At the r2SCAN meta-GGA level, tetragonal Sr5MgN2Sb2 (I4/mmm, tetragonal) (remark: doubtful: the cell and its end members may not have kept one structure) shows an energy of mixing from Sr3NSb and Mg3NSb in the Pm-3m structure of 13.34 meV/atom.
At the PET-OMat-S+D3(BJ) (machine-learned potential) level, tetragonal SrMg5N2Sb2 (I4/mmm, tetragonal) (remark: doubtful: the cell and its end members may not have kept one structure) shows an energy of mixing from Sr3NSb and Mg3NSb in the Pm-3m structure of 67.31 meV/atom.